Computed values

Q: What does PBE give for a neutral As-on-In antisite (site 1 of 2) in orthorhombic As$_{2}$GaIn$_{3}$P$_{2}$ (space group Amm2, No. 38) (32-atom cell, from the pure elements) (remark: doubtful: it includes the strain energy of another functional's geometry)?
A: The E$_{f}$ is 1.47 eV.

Task: estimate the PBEsol result for the α-O$_{2}$Pb(100) surface (7.6 Å film).
Answer: mean distance to the closest neighbouring atom 2.111 Å, film thickness measured between the outermost atomic centers 7.280 Å and shortest interatomic distance d$_{min}$ 2.069 Å

Q: What does LDA give for the (010) surface of Ga2AlAs3 (space group Imm2) (18.3 Å film)?
A: The electron affinity is 4.41 eV.

Task: estimate the PBE+D3(BJ) result for the (010) surface of SnGeO4 (space group Cmmm) (6.6 Å film).
Answer: calculated band gap 1.26 eV

Q: What does vdW-DF-C09 give for a two-dimensional (2D) nanosheet of monoclinic O$_{4}$Pb$_{3}$Sn (space group Pm, No. 6) (2 layers) (remark: doubtful)?
A: The ionization potential is 4.84 eV.

Q: What does PBEsol give for TiTaGeSi3 (space group C2)?
A: The density of electronic states g(E) within roughly 0.4 eV on either side of the Fermi level is 0.284 states/eV per atom.

Task: estimate the LDA result for the hexagonal C$_{8}$Rb(10$\bar{1}$0) surface (space group P6/mmm, No. 191) (4.3 Å film) (remark: doubtful: it includes the strain energy of another functional's geometry).
Answer: γ$_{surf}$ 2.97 J m-2

Q: What does HSE06 give for orthorhombic GeO$_{4}$Si (space group C222$_{1}$, No. 20)?
A: The calculated band gap is 6.14 eV.